Computed values

Ba3AlS4Br (Pnma); r2SCAN+rVV10; rms displacement at 298 K (S, a) 0.119 Å; rms displacement at 298 K (S, b) 0.112 Å; rms displacement at 298 K (S, c) 0.119 Å; rms displacement at 298 K (Br, a) 0.108 Å; rms displacement at 298 K (Br, b) 0.127 Å; rms displacement at 298 K (Br, c) 0.122 Å
TaS2 (R-3m); r2SCAN+rVV10; rms displacement at 298 K (Ta, c) 0.090 Å; rms displacement at 298 K (Ta, perpendicular to c) 0.070 Å; rms displacement at 298 K (S, c) 0.084 Å; rms displacement at 298 K (S, perpendicular to c) 0.074 Å
dolomite-type CaCo(CO3)2; r2SCAN+U; rms displacement at 298 K (Ca, c) 0.087 Å; rms displacement at 298 K (Ca, perpendicular to c) 0.091 Å; rms displacement at 298 K (Co, c) 0.090 Å; rms displacement at 298 K (Co, perpendicular to c) 0.077 Å; rms displacement at 298 K (C, c) 0.088 Å; rms displacement at 298 K (C, perpendicular to c) 0.080 Å
Li2ZnGeO4 (Pc); r²SCAN; rms displacement at 298 K (Li, a) 0.107 Å; rms displacement at 298 K (Li, b) 0.104 Å; rms displacement at 298 K (Li, c) 0.104 Å; rms displacement at 298 K (Zn, a) 0.088 Å; rms displacement at 298 K (Zn, b) 0.081 Å; rms displacement at 298 K (Zn, c) 0.088 Å
olivine Co2SiO4; r2SCAN+U; rms displacement at 298 K (Co, a) 0.077 Å; rms displacement at 298 K (Co, b) 0.071 Å; rms displacement at 298 K (Co, c) 0.069 Å; rms displacement at 298 K (Si, a) 0.067 Å; rms displacement at 298 K (Si, b) 0.066 Å; rms displacement at 298 K (Si, c) 0.056 Å
Ba4MnGa2S6F4 (Cmce); r²SCAN; rms displacement at 298 K (Ba, a) 0.098 Å; rms displacement at 298 K (Ba, b) 0.094 Å; rms displacement at 298 K (Ba, c) 0.101 Å; rms displacement at 298 K (Mn, a) 0.124 Å; rms displacement at 298 K (Mn, b) 0.115 Å; rms displacement at 298 K (Mn, c) 0.107 Å
Rb2(N3)I (P4/mbm); r2SCAN+rVV10; rms displacement at 298 K (Rb, c) 0.145 Å; rms displacement at 298 K (Rb, perpendicular to c) 0.153 Å; rms displacement at 298 K (N, c) 0.165 Å; rms displacement at 298 K (N, perpendicular to c) 0.144 Å; rms displacement at 298 K (I, c) 0.153 Å; rms displacement at 298 K (I, perpendicular to c) 0.142 Å
Na4HgP2 (R-3m); r2SCAN+rVV10; rms displacement at 298 K (Na, c) 0.174 Å; rms displacement at 298 K (Na, perpendicular to c) 0.143 Å; rms displacement at 298 K (Hg, c) 0.109 Å; rms displacement at 298 K (Hg, perpendicular to c) 0.143 Å; rms displacement at 298 K (P, c) 0.111 Å; rms displacement at 298 K (P, perpendicular to c) 0.126 Å
stannite Cu2HgGeS4 (I-42m); r²SCAN; rms displacement at 298 K (Cu, c) 0.133 Å; rms displacement at 298 K (Cu, perpendicular to c) 0.128 Å; rms displacement at 298 K (Hg, c) 0.150 Å; rms displacement at 298 K (Hg, perpendicular to c) 0.137 Å; rms displacement at 298 K (Ge, c) 0.088 Å; rms displacement at 298 K (Ge, perpendicular to c) 0.089 Å
TiSnGeO6 (P-31c); r²SCAN; rms displacement at 298 K (Ti, c) 0.072 Å; rms displacement at 298 K (Ti, perpendicular to c) 0.057 Å; rms displacement at 298 K (Sn, c) 0.051 Å; rms displacement at 298 K (Sn, perpendicular to c) 0.055 Å; rms displacement at 298 K (Ge, c) 0.063 Å; rms displacement at 298 K (Ge, perpendicular to c) 0.053 Å
Ba4GaSbO8 (Cmmm); r²SCAN; rms displacement at 298 K (Sb, a) 0.059 Å; rms displacement at 298 K (Sb, b) 0.061 Å; rms displacement at 298 K (Sb, c) 0.059 Å; rms displacement at 298 K (O, a) 0.092 Å; rms displacement at 298 K (O, b) 0.087 Å; rms displacement at 298 K (O, c) 0.091 Å
monticellite (CaMgSiO4) (Pnma); r²SCAN; rms displacement at 298 K (Ca, a) 0.072 Å; rms displacement at 298 K (Ca, b) 0.073 Å; rms displacement at 298 K (Ca, c) 0.080 Å; rms displacement at 298 K (Mg, a) 0.083 Å; rms displacement at 298 K (Mg, b) 0.076 Å; rms displacement at 298 K (Mg, c) 0.076 Å
FeSeS (Pmn21); r²SCAN; rms displacement at 298 K (Fe, a) 0.055 Å; rms displacement at 298 K (Fe, b) 0.053 Å; rms displacement at 298 K (Fe, c) 0.052 Å; rms displacement at 298 K (Se, a) 0.057 Å; rms displacement at 298 K (Se, b) 0.057 Å; rms displacement at 298 K (Se, c) 0.054 Å
CsTbSiS4 (P212121); r2SCAN+rVV10; rms displacement at 298 K (Cs, a) 0.211 Å; rms displacement at 298 K (Cs, b) 0.140 Å; rms displacement at 298 K (Cs, c) 0.125 Å; rms displacement at 298 K (Tb, a) 0.100 Å; rms displacement at 298 K (Tb, b) 0.101 Å; rms displacement at 298 K (Tb, c) 0.110 Å
Fe11O12 (P-1); r2SCAN+U; rms displacement at 298 K (Fe, a) 0.073 Å; rms displacement at 298 K (Fe, b) 0.072 Å; rms displacement at 298 K (Fe, c) 0.073 Å; rms displacement at 298 K (O, a) 0.077 Å; rms displacement at 298 K (O, b) 0.075 Å; rms displacement at 298 K (O, c) 0.077 Å
Sr2MnO4 (I4/mmm); r2SCAN+U; rms displacement at 298 K (Sr, c) 0.065 Å; rms displacement at 298 K (Sr, perpendicular to c) 0.072 Å; rms displacement at 298 K (Mn, c) 0.057 Å; rms displacement at 298 K (Mn, perpendicular to c) 0.051 Å; rms displacement at 298 K (O, c) 0.079 Å; rms displacement at 298 K (O, perpendicular to c) 0.078 Å
ZnGaAlO4 (Imma); r²SCAN; rms displacement at 298 K (Zn, a) 0.066 Å; rms displacement at 298 K (Zn, b) 0.067 Å; rms displacement at 298 K (Zn, c) 0.066 Å; rms displacement at 298 K (Ga, a) 0.062 Å; rms displacement at 298 K (Ga, b) 0.055 Å; rms displacement at 298 K (Ga, c) 0.060 Å
Ca4TiN4 (P-1); r²SCAN; rms displacement at 298 K (N, a) 0.087 Å; rms displacement at 298 K (N, b) 0.084 Å; rms displacement at 298 K (N, c) 0.086 Å
AuSiAs (C2); r²SCAN; rms displacement at 298 K (As, a) 0.092 Å; rms displacement at 298 K (As, b) 0.073 Å; rms displacement at 298 K (As, c) 0.069 Å
MgAl2TeO6 (C2/c); r²SCAN; rms displacement at 298 K (Te, a) 0.068 Å; rms displacement at 298 K (Te, b) 0.060 Å; rms displacement at 298 K (Te, c) 0.065 Å; rms displacement at 298 K (O, a) 0.083 Å; rms displacement at 298 K (O, b) 0.082 Å; rms displacement at 298 K (O, c) 0.077 Å
NiTi2O2(PO4)2 (P21/c); r2SCAN+U; rms displacement at 298 K (P, a) 0.060 Å; rms displacement at 298 K (P, b) 0.059 Å; rms displacement at 298 K (P, c) 0.066 Å; rms displacement at 298 K (O, a) 0.089 Å; rms displacement at 298 K (O, b) 0.083 Å; rms displacement at 298 K (O, c) 0.089 Å
MnSn2I6 (P-31m); r2SCAN+U+rVV10; rms displacement at 298 K (Mn, c) 0.181 Å; rms displacement at 298 K (Mn, perpendicular to c) 0.156 Å; rms displacement at 298 K (Sn, c) 0.189 Å; rms displacement at 298 K (Sn, perpendicular to c) 0.149 Å; rms displacement at 298 K (I, c) 0.160 Å; rms displacement at 298 K (I, perpendicular to c) 0.164 Å
Na2AgP2O7 (C2/c); r²SCAN; rms displacement at 298 K (Na, a) 0.127 Å; rms displacement at 298 K (Na, b) 0.111 Å; rms displacement at 298 K (Na, c) 0.118 Å; rms displacement at 298 K (Ag, a) 0.104 Å; rms displacement at 298 K (Ag, b) 0.119 Å; rms displacement at 298 K (Ag, c) 0.117 Å
CsAg4Cl7 (Immm); r2SCAN+rVV10; rms displacement at 298 K (Cl, a) 0.163 Å; rms displacement at 298 K (Cl, b) 0.172 Å; rms displacement at 298 K (Cl, c) 0.150 Å
VP2O7 (C2/c); r2SCAN+U; rms displacement at 298 K (O, a) 0.098 Å; rms displacement at 298 K (O, b) 0.109 Å; rms displacement at 298 K (O, c) 0.099 Å
ZrCoSi (Pnma); r²SCAN; rms displacement at 298 K (Zr, a) 0.060 Å; rms displacement at 298 K (Zr, b) 0.065 Å; rms displacement at 298 K (Zr, c) 0.062 Å; rms displacement at 298 K (Co, a) 0.070 Å; rms displacement at 298 K (Co, b) 0.063 Å; rms displacement at 298 K (Co, c) 0.066 Å
Mg7FeSi4O16 (P-1); r2SCAN+U; rms displacement at 298 K (Mg, a) 0.071 Å; rms displacement at 298 K (Mg, b) 0.072 Å; rms displacement at 298 K (Mg, c) 0.074 Å; rms displacement at 298 K (Fe, a) 0.065 Å; rms displacement at 298 K (Fe, b) 0.068 Å; rms displacement at 298 K (Fe, c) 0.081 Å
Cd2ZrF8·6H2O (C2/c); r2SCAN+rVV10; rms displacement at 298 K (F, a) 0.128 Å; rms displacement at 298 K (F, b) 0.128 Å; rms displacement at 298 K (F, c) 0.150 Å
Sr2CuO2I2 (I4/mmm); r2SCAN+rVV10; rms displacement at 298 K (Sr, c) 0.104 Å; rms displacement at 298 K (Sr, perpendicular to c) 0.085 Å; rms displacement at 298 K (Cu, c) 0.107 Å; rms displacement at 298 K (Cu, perpendicular to c) 0.071 Å; rms displacement at 298 K (O, c) 0.114 Å; rms displacement at 298 K (O, perpendicular to c) 0.083 Å
Na3HoCl6 (P21/c); r2SCAN+rVV10; rms displacement at 298 K (Na, a) 0.182 Å; rms displacement at 298 K (Na, b) 0.154 Å; rms displacement at 298 K (Na, c) 0.217 Å; rms displacement at 298 K (Ho, a) 0.128 Å; rms displacement at 298 K (Ho, b) 0.117 Å; rms displacement at 298 K (Ho, c) 0.128 Å
Al7BN8 (Cm); r²SCAN; rms displacement at 298 K (N, a) 0.058 Å; rms displacement at 298 K (N, b) 0.058 Å; rms displacement at 298 K (N, c) 0.058 Å
Li2CdI4 (I-4); r2SCAN+rVV10; rms displacement at 298 K (Li, c) 0.207 Å; rms displacement at 298 K (Li, perpendicular to c) 0.209 Å; rms displacement at 298 K (Cd, c) 0.184 Å; rms displacement at 298 K (Cd, perpendicular to c) 0.184 Å; rms displacement at 298 K (I, c) 0.179 Å; rms displacement at 298 K (I, perpendicular to c) 0.185 Å